Simulation summary

the reaction Ru(acac)3* → Ru(CH3C(O)CHC(CH2)O)(acac)2* + H* on Ru(0001) precovered with 5.0 O per nm² (1.59 nm² cell, acac: acetylacetonate) was studied in rev-vdW-DF2 (remark: this method missed its lab check on clean surfaces' barriers), where its activation barrier from the adsorbed reactant equals 0.13 eV and its energy of the transition state less that on the clean surface, both relative to the gas equals 0.57 eV.

Within r2SCAN+rVV10//rev-vdW-DF2, CH3CCH* → CH3CC* + H* on Cu(111) (remark: the same calculation in rev-vdW-DF2 missed its lab check) is found to have an activation barrier from the adsorbed reactant of 1.72 eV and an energy of the transition state relative to the gas-phase reactant of -0.07 eV.

the reaction Cu(dmap)* → Cu(CH3N(CH3)CH2C(CH3)O)* + H* on Al-terminated θ-CuAl2(001) (dmap: 1-dimethylamino-2-propoxide) was studied in rev-vdW-DF2 (remark: this method missed its lab check; the barrier may be too low, as DFT didn't follow the whole path), where its activation barrier from the adsorbed reactant equals 1.66 eV.

Within r2SCAN+rVV10//rev-vdW-DF2, dissociation of surface-bound cyclo[CH(SiH)CHCHCHCH] into cyclo[CH(Si)CHCHCHCH]* and H* on TaSi2(10-12) terminated by Si (remark: the same calculation in rev-vdW-DF2 missed its lab check) is found to have an activation barrier from the adsorbed reactant of 0.03 eV.

H loss from Ta(CH3O)3(NH)* to give Ta(CH3O)3N* and H* on the N-terminated (10-11) facet of epsilon-TaN was studied in rev-vdW-DF2 (remark: this method missed its lab check), where its activation barrier from the adsorbed reactant equals 0.73 eV.

Within RPBE//rev-vdW-DF2, the fragmentation of adsorbed SiBrN(CH3)2 into N(CH3)2 and SiBr adspecies on Si-terminated t-MoSi2(112) is found to have an activation barrier from the adsorbed reactant of 0.04 eV.

Within r2SCAN+rVV10//rev-vdW-DF2, the reaction HF* → F* + H* on Mo(110) precovered with 11.6 C per nm² (1.12 nm² cell) (remark: the same calculation in rev-vdW-DF2 missed its lab check on clean surfaces' barriers; the surface itself rearranges; the layer rearranges into a lower form than its reference; an adsorbed state may be short-lived; the layer has a lower arrangement that the search missed; counts from the reactant's rearranged layer; the search may have missed a lower arrangement of the layer; may include a further rebuilding of the surface) is found to have an activation barrier from the adsorbed reactant of 0.47 eV.

Within r2SCAN+rVV10//rev-vdW-DF2, CH3CO* → CH3C* + O* on Ir(211) (remark: the same calculation in rev-vdW-DF2 missed its lab check) is found to have an activation barrier from the adsorbed reactant of 1.19 eV.

Within rev-vdW-DF2, the reaction CHNH(a) → HCN(a) + H(a) on δ-Ni2Si(100), Ni termination, b < a < c axis convention (remark: this method missed its lab check) is found to have an activation barrier from the adsorbed reactant of 1.42 eV.

the reaction Rh(cod)* → Rh* + cod* on Rh(111) (cod: 1,5-cyclooctadiene) was studied in RPBE//rev-vdW-DF2 (remark: a much lower path may exist; DFT didn't follow the whole path), where its activation barrier from the adsorbed reactant equals 2.20 eV.

the reaction Mo(HCl)NCl2* → MoNCl2* + HCl* on Mo/N-terminated β-Mo2N(001) was studied in optB88-vdW//rev-vdW-DF2 (remark: the same calculation in rev-vdW-DF2 missed its lab check; a bond is so stretched that an adsorbate may be little more than its pieces), where its activation barrier from the adsorbed reactant equals 0.07 eV.

Within rev-vdW-DF2, SiClCH3* → SiCH3* + Cl* on the Si-terminated CoSi2(111) surface (remark: this method missed its lab check) is found to have an activation barrier from the adsorbed reactant of 0.71 eV.

the splitting of SiCl3OH* into SiCl3* and OH* on the Mo3Si(110) surface with silicon as the outermost layer was studied in optB88-vdW//rev-vdW-DF2 (remark: the same calculation in rev-vdW-DF2 missed its lab check; the barrier may be too low, as DFT didn't follow the whole path; DFT didn't follow the whole path), where its activation barrier from the adsorbed reactant equals 0.30 eV and its energy of the transition state relative to the gas-phase reactant equals -0.38 eV.

Within RPBE//rev-vdW-DF2, the surface reaction SiOC(CH3)(CHC(CH3)(O))(ads) → acac(ads) + Si(ads) on Co(0001) (acac: acetylacetonate) is found to have an activation barrier from the adsorbed reactant of 0.83 eV.

cyclo[CH2CH2CH2CHCH]* → cyclo[CH2CH2CHCHCH]* + H* on the Sc/Si-terminated ScSi(010) surface (axes c < a < b) was studied in RPBE//rev-vdW-DF2 (remark: the program warned about an electronic state), where its activation barrier from the adsorbed reactant equals 0.78 eV and its energy of the transition state relative to the gas-phase reactant equals 0.84 eV.

Within optB88-vdW//rev-vdW-DF2, the reaction (Cp)* → CHCHCHCHCH* on Si-terminated MnP-type RhSi(011) (axes b < a < c) (remark: the same calculation in rev-vdW-DF2 missed its lab check) is found to have an activation barrier from the adsorbed reactant of 1.81 eV.

Within r2SCAN+rVV10//rev-vdW-DF2, the reaction Al(CH3)(Cp)* → Al(Cp)* + CH3* on Al-terminated RuAl(100) (remark: the same calculation in rev-vdW-DF2 missed its lab check; the saddle has no imaginary mode on a rigid slab; the top lies below the separated reactants or products) is found to have an activation barrier from the adsorbed reactant of 0.54 eV.

Within rev-vdW-DF2, the reaction Al(CH3CH(CH2)CH3)(Cp)* → Al(CH3CH(CH2)CH3)* + (Cp)* on Al-terminated Al3Ta(110) (remark: this method missed its lab check) is found to have an activation barrier from the adsorbed reactant of 0.57 eV.

Within optB88-vdW//rev-vdW-DF2, decomposition of adsorbed CNC(CH3)(O)NC to adsorbed CH3C(O)NC and adsorbed CN on the Ni(111) surface (remark: the same calculation in rev-vdW-DF2 missed its lab check) is found to have an activation barrier from the adsorbed reactant of 0.01 eV.

Within r2SCAN+rVV10//rev-vdW-DF2, the bond-breaking step that turns adsorbed CH3C(CH2)OH into adsorbed CH3C(CH)OH plus hydrogen adatom on Al/Rh-terminated RhAl(110) (remark: the same calculation in rev-vdW-DF2 missed its lab check) is found to have an activation barrier from the adsorbed reactant of 0.43 eV and an energy of the transition state relative to the gas-phase reactant of -0.86 eV.

Within rev-vdW-DF2, the bond-breaking step that turns adsorbed CH2 into adsorbed CH plus hydrogen adatom on Al/Sc-terminated Al3Sc(111) (remark: this method missed its lab check) is found to have an activation barrier from the adsorbed reactant of 1.29 eV.

CHCHCHCHC* → CHCHCHC* + CH* on Ru/Si-terminated RuSi(110) with the CsCl structure was studied in optB88-vdW//rev-vdW-DF2 (remark: the same calculation in rev-vdW-DF2 missed its lab check; the surface itself rearranges), where its activation barrier from the adsorbed reactant equals 1.41 eV.

the reaction Al(EtCp)I* → AlI* + (EtCp)* on Al/Ir-terminated IrAl(110) was studied in rev-vdW-DF2 (remark: this method missed its lab check), where its activation barrier from the adsorbed reactant equals 0.27 eV.

the reaction Ni(CH3N(CH3)CH2C(CH3)O)(dmap)* → Ni(dmap)* + CH3N(CH3)CH2C(CH3)O* on Ni/Si-terminated NiSi(111) (dmap: 1-dimethylamino-2-propoxide) was studied in r2SCAN+rVV10//rev-vdW-DF2 (remark: the same calculation in rev-vdW-DF2 missed its lab check; the saddle has no imaginary mode on a rigid slab; the surface itself rearranges; further bonds break past the saddle), where its activation barrier from the adsorbed reactant equals 0.39 eV.